First-principles data

orthorhombic ZnPb$_4$ in Ccce
functional: GGA-PBE
volume: 30.3 Å3/atom

BiSbSeTe$_2$, nanosheet, two layers, parallel, Te over Se
functional: PBE+D3(BJ)
remark: doubtful
E$_{vac}$ − E$_{CBM}$: 4.41 eV

hexagonal TaMoN$_2$ in P$\bar{6}$m2
functional: rSCAN
remark: doubtful: it includes the strain energy of another functional's geometry
formation energy from the elements: -0.87 eV per atom

orthorhombic Al$_2$SbAs in Pmm2, 3 + 3 superlattice
functional: GGA-PBE
volume: 26.7 Å3/atom

PtTe2, sheet, two layers, turned 180°, Te over Te
functional: DFT-LDA
E$_{vac}$ − E$_{CBM}$: 4.54 eV

InTe, nanosheet, two layers, parallel, Te over In
functional: HSE
remark: doubtful
IP: 5.37 eV

orthorhombic Sr$_6$SnGeO$_2$ in Pmma, 2 + 2 superlattice
functional: GGA-PBEsol
bulk elastic modulus: 50 GPa

EuCd2As2 in P-3m1
functional: RPBE
theoretical band gap: 0.00 eV

hexagonal ZrTiN$_2$ in P$\bar{6}$m2, 1 + 1 superlattice
functional: DFT-LDA
near-Fermi-level density of states (DOS, window half-width ≈ 0.4 eV): 0.312 states/eV per atom

trigonal HfZrCN in P3m1, 2 + 2 superlattice
functional: GGA-PBEsol
formation energy from the elements: -1.33 eV per atom

monoclinic Hf$_2$S$_2$TeSe in Cm, 1 + 1 superlattice
functional: r2SCAN+D3(BJ)
theoretical density: 6.773 g/cm^3
average nearest-neighbor distance: 2.609 Å
cell length a: 14.13 Å
b: 3.729 Å
lattice parameter c: 6.448 Å
conventional unit-cell parameter β: 115.0 degrees

monoclinic Cd$_3$ZnTe$_2$Se$_2$ in Pm
functional: Stillinger-Weber (force field)
G$_{VRH}$: 25.82 GPa
E$_{Hill}$: 66.53 GPa
max. Γ phonon freq. (computed cell): 292.2 cm⁻¹

Ga2SeS, sheet
functional: HSE06@PBE
theoretical band gap: 3.13 eV

orthorhombic KLaTi$_2$O$_6$ in Pmm2
functional: GW (G₀W₀@PBE)
theoretical band gap: 3.34 eV

trigonal Mn$_2$CoNiSi$_2$ in P$\bar{3}$m1, 2 + 2 superlattice
functional: PET-OMat-S (machine-learned potential)
bulk elastic modulus: 175 GPa

ordered In0.25Ga0.25Al0.5N in P3m1, 1/1 superlattice
functional: GW (G₀W₀@PBE)
theoretical band gap: 2.30 eV

TiSe$_2$, nanosheet, two layers, parallel, Se over Ti
functional: SCAN
work function φ: 5.44 eV

ordered In0.5Ga0.5AlO3 in Cm, 1/1 superlattice
functional: revPBE
volume: 11.4 Å3/atom

PtS2, sheet, two layers, parallel, S over S
functional: PBE+D3(BJ)
IP: 6.01 eV

NaAlS2 in P3m1
functional: GGA-PBEsol
electron effective mass m*: 0.25 m₀

PdPtGeSi in Pm, 2 + 2 superlattice
functional: GGA-PBE
near-Fermi-level density of states (DOS, window half-width ≈ 0.4 eV): 0.268 states/eV per atom

face-centered cubic Co
functional: r²SCAN
magnetic moment per atom: 1.85 μB per atom
lab value: saturation moment per atom = 1.7 μB (fcc, bulk phase value)

cubic AgLi$_2$Bi in Fm$\bar{3}$m
functional: GGA-PBEsol
theoretical band gap: 0.00 eV

tetragonal MnCoCuAl in P4mm
functional: GGA-PBE
remark: not the ground state
cell length a: 2.956 Å
lattice parameter c: 5.773 Å
theoretical density: 6.727 g/cm^3
average nearest-neighbor distance: 2.519 Å
mean separation ⟨d⟩ between manganese and its 14 closest neighbors: 2.708 Å

CdHg2Zn3S6 in Cm
functional: r²SCAN
formation energy from the elements: -0.65 eV per atom

C, nanosheet, two layers, parallel, C over C
functional: DFT-LDA
remark: doubtful: it includes the strain energy of another functional's geometry
adhesion energy between the two layers: 0.086 J m⁻²

monoclinic MnFeS$_2$O$_8$ in C2/m, 1 + 1 superlattice
functional: LDA+U
magnetic moment per atom: 0.75 μB per atom

PbI$_2$, nanosheet, two layers, parallel, I over Pb
functional: HSEsol
E$_{vac}$ − E$_{CBM}$: 3.82 eV

monoclinic Ga$_3$AlN$_2$P$_2$ in Cm
functional: MACE-MPA-0 (machine-learned potential)
volume: 15.7 Å3/atom

Bi$_2$S$_3$, nanosheet, two layers, turned 180°, S over S
functional: PBE+D3(BJ)
E$_{vac}$ − E$_{CBM}$: 5.28 eV

trigonal TiMoSiGe in P3m1, 1 + 1 superlattice
functional: r²SCAN
theoretical density: 6.561 g/cm^3
average nearest-neighbor distance: 2.569 Å
cell length a: 3.030 Å
lattice parameter c: 7.782 Å
mean separation ⟨d⟩ between germanium and its 12 closest neighbors: 2.849 Å
mean separation ⟨d⟩ between silicon and its 12 closest neighbors: 2.799 Å

LiAuB2C2 in P-3m1
functional: DFT-LDA
near-Fermi-level density of states (DOS, window half-width ≈ 0.4 eV): 0.263 states/eV per atom